First-principles data

1. 4H-SiC, defect pair of a H interstitial defect and a Si-on-C antisite defect (H_i–Si_C), 4H polytype, charge 0, spin 1/2, on the hexagonal site of C, about Cs symmetry, nucleus: C with 4 Si at 1.87 to 1.89 Å, 3.61 Å from the atom with the most spin: DD-PBE0 on HSE06 geometries (remark: this charge is never the stable one) A_iso(¹³C) 40.0 MHz, dipolar ¹³C hyperfine coupling constant T (A∥ = a_iso + 2T) 3.96 MHz, Voronoi atomic spin population ρ 0.043 electrons